crystal & symmetry & system & functional & remark & result \\
\hline
host O atom near the interface of a-HfO$_2$ on a-In$_2$O$_3$ & - & 0.3 Å into the amorphous In2O3 from interface 2, total charge +1, reaction: O-H → H on another O, sought towards the channel's middle & HSE06 & one path at one site in one model; not checked against measurements & E$_a$ (forward) 0.41 eV; reverse barrier 0.60 eV; reaction energy, ΔE -0.20 eV \\
4H-SiC & P6$_3$mc & diffusion of interstitial Sn, path: the lowest for long-range travel within one plane, charge 0 & HSE06 & depends on the cell's size; not checked against measurements & migration energy 2.79 eV; pressure derivative of the migration barrier, dE_m/dP 0.4 Å^3; rate of change of the diffusion barrier with equibiaxial tensile strain in the (001) plane 377 meV/%; min. dE_m/dε over orientations (uniaxial stress ∥ [100], tensile ε > 0) 99 meV/%; (∂E$_m$/∂ε)_max over orientations, uniaxial stress along [100], tension positive 180 meV/% \\
NH$_2$/H-terminated AlN(10$\bar{1}$0) (one NH$_2$ on each surface Al, one H on each surface N) & - & band of the symmetric N-H stretch of weakly hydrogen-bonded NH2 bonded to Al and Hf (one mode per cell) at the reacting site after the step N-H* + Hf(NEtMe)4 → N-Hf(NEtMe)3* + HNEtMe, cell area 0.9 nm² & rev-vdW-DF2 & the product may have lower forms & avg. bond length (stretching bonds) 1.032 Å \\
antipolar orthorhombic (Pbca) ZrO2 with Si on 6.25% of the cation sites & - & clamped to the polar phase's (001) plane at +1% biaxial strain, in its own lowest orientation, one quasi-random Zr30Si2O64 cell & r2SCAN & not checked against measurements & shortest edge length of the pseudo-cubic unit cell 4.973 Å; middle pseudocubic lattice parameter 5.110 Å; longest pseudocubic axis 5.382 Å \\
amorphous form of InGaZnO$_4$ & - & Zn atom (bonded to 5 O; 2.72 Å from the defect) at interstitial H (charge +1; as a hydroxyl; nearest metals Zn at 2.2 Å, Ga at 2.3 Å, In at 2.4 Å, In at 2.6 Å and Zn at 2.7 Å) & LAK on r2SCAN geometries & such values missed their lab check; a learned potential made the glass & nuclear quadrupole coupling constant C_Q of ⁶⁷Zn -3.9 MHz \\
neon–lanthanum neutral-atom pair in isolation & - & lowest electronic state found, relative to the separated-atom limit & scalar-relativistic PBE0 & not checked against measurements & pair interaction energy at an interatomic distance of 0.2 Å 9899.5 eV; pair interaction energy at an interatomic distance of 0.25 Å 6088.2 eV; pair interaction energy at an interatomic distance of 0.3 Å 4035.2 eV; pair interaction energy at an interatomic distance of 0.35 Å 2795.2 eV; pair interaction energy at an interatomic distance of 0.4 Å 1971.4 eV; pair interaction energy at an interatomic distance of 0.45 Å 1420.1 eV \\
bare m-HfO$_2$(001) surface & - & Cl atom (bonded to 2 Hf of the surface) of reacted SiMe3Cl (split into C3H9Si (on O) and Cl (on Hf)), coverage 0.95 × 10¹⁴ cm⁻² & HSE06 ΔSCF on r2SCAN+rVV10 geometries & its lab check passed, but had no case like this; the surface is metastable, as it has a lower form; other products may be lower & Cl 2p3/2 core ionization energy (relative to the vacuum level of the surface with no adsorbate, calibrated using one experimental peak) 204.36 eV \\
the reaction OH* → H* + O* on Si-terminated tetragonal MoSi2(112) precovered with 12.1 O per nm² & - & 1.24 nm² cell & r2SCAN+rVV10//rev-vdW-DF2 & not checked against measurements; the surface itself rearranges; the layer rearranges into a higher form than its reference, and a lower one may exist; the layer has a lower arrangement that the search missed; may include a further rebuilding of the surface & reaction energy relative to isolated adsorbed species, without coadsorbate interactions 0.41 eV \\
otherwise H-saturated Si(001)(2×1) & - & reaction H2Se(g) → SeH* + H* (dissociative adsorption) at the two atoms of one dimer (bare Si and bare Si), 2.36 nm² surface cell & RPBE//r2SCAN+rVV10 & not checked against measurements & binding energy before reaction (negative if bound) -0.34 eV; energy of the product relative to the separated reactants -2.27 eV \\
cation-codoped polar orthorhombic Hf$_{0.5}$Zr$_{0.5}$O$_2$ containing Ca (6.25% of cation sites) and Nb (12.5% of cation sites) & - & zero stress, one Hf$_{13}$Zr$_{13}$Nb$_4$Ca$_2$O$_{64}$ special quasirandom structure (SQS) & r2SCAN+rVV10 & - & effective coordination number of calcium 6.7; average first-shell bond length of Ca 2.290 Å; effective coordination number of oxygen 3.3; average first-shell bond length of O 2.123 Å \\
surface reaction CH$_3$CH$_2$CH$_2$CH$_2$_ads → CH$_3$CH$_2$CHCH$_2$_ads + H_ads on single-crystal Mo(110) & - & - & harmonic transition-state theory on RPBE//rev-vdW-DF2 & - & log10 k$_f$(200 °C) in s⁻¹ 10.5; log10 k$_f$(300 °C) in s⁻¹ 10.9; log10 k$_f$(400 °C) in s⁻¹ 11.3; log10 of the reverse rate coefficient in s⁻¹ per surface site at 300 °C, for unit coverages of the reacting species 7.5 \\
porous low-k organosilicate glass (SiCOH) with two methyl groups per three Si atoms (simulated as Si$_{27}$C$_{18}$O$_{45}$H$_{54}$) & - & reaction Si-O + HCl → Si-Cl + H-O of one molecule with one Si-O bond, one site picked for a low-lying TS, d(Si–O) = 1.63 Å, ∠Si–O–Si = 144°, attacked Si bound to 3 O + 1 C, leaving O to 2 Si & transition-state theory on r2SCAN+rVV10 & not checked against measurements; the glass is a bond-switching model; may be several orders of magnitude too high; rough, as the saddle's unstable mode wasn't resolved; no tunnelling or back reaction & log₁₀ of the elementary-step rate constant in s⁻¹ once the molecule has reached the bond, at 25 °C -9.8; log₁₀ of the pseudo-first-order rate constant per bond in s⁻¹, in equilibrium with gas at 1 bar and 25 °C -11.7 \\